ilmenite-type ZnGeO3 [R-3], +1.5% biaxial strain in the (11-20) plane
functional: HSE06
computed band-gap energy: 4.24 eV